Simulation summary

| compound | space group | method | result |
|---|---|---|---|
| Ba2N2Rh | #139 | r2SCAN meta-GGA | resistivity times mean free path along worst axis 48.8 ×10⁻¹⁶ Ω m²; spin polarisation of current 100 % |
| FeNi4Pt7 | #2 | r2SCAN meta-GGA | resistivity times mean free path along worst axis 12.9 ×10⁻¹⁶ Ω m²; spin polarisation of current 39 % |
| MnSi2Y | #62 | r2SCAN meta-GGA | resistivity times mean free path along worst axis 32.4 ×10⁻¹⁶ Ω m² |
| Rh2SbSnSr | #129 | r2SCAN meta-GGA | resistivity times mean free path along worst axis 25.4 ×10⁻¹⁶ Ω m² |
| AlTi2Zn5 | #55 | r2SCAN meta-GGA | resistivity times mean free path along worst axis 16.4 ×10⁻¹⁶ Ω m² |
| LaPd2Y | #11 | r2SCAN meta-GGA | resistivity times mean free path along worst axis 24.3 ×10⁻¹⁶ Ω m² |
| Mg8Pd2Sn3 | #65 | r2SCAN meta-GGA | resistivity times mean free path along worst axis 45.5 ×10⁻¹⁶ Ω m² |
| Mg5Ag6Sn | Cmmm | r2SCAN meta-GGA | resistivity times mean free path along worst axis 18.5 ×10⁻¹⁶ Ω m² |
| Co2Ge2Sr | #139 | r2SCAN meta-GGA | resistivity times mean free path along worst axis 31.0 ×10⁻¹⁶ Ω m² |
| AgAl6 | R-3 | r2SCAN meta-GGA | resistivity times mean free path along worst axis 8.25 ×10⁻¹⁶ Ω m² |
| La2MgFeC | P4/mmm | r2SCAN meta-GGA | resistivity times mean free path along worst axis 32.7 ×10⁻¹⁶ Ω m² |
| Pt4Sc3Ti | #139 | r2SCAN meta-GGA | resistivity times mean free path along worst axis 10.4 ×10⁻¹⁶ Ω m² |
| Au2BaZn6 | #123 | r2SCAN meta-GGA | resistivity times mean free path along worst axis 23.3 ×10⁻¹⁶ Ω m² |
| Mn3Pd4Cu | Fmmm | r2SCAN meta-GGA | resistivity times mean free path along worst axis 23.3 ×10⁻¹⁶ Ω m² |
| Nb4C3N | P2/c | r2SCAN meta-GGA | resistivity times mean free path along worst axis 14.6 ×10⁻¹⁶ Ω m² |
| Pt4Sb | #74 | r2SCAN meta-GGA | resistivity times mean free path along worst axis 24.7 ×10⁻¹⁶ Ω m² |